Calculated properties

DFT-r2SCAN predicts that BaCaPd4As4 in I4/mmm has a formation energy per atom of -0.79 eV atom⁻¹.

DFT-PBEsol predicts that trigonal NiPtCo in P3m1 has a lattice parameter a of 2.618 Å, a length of lattice vector c of 6.210 Å, a crystal density of 14.09 g/cm³, a mean NN distance of 2.481 Å and a minimum interatomic distance of 2.413 Å.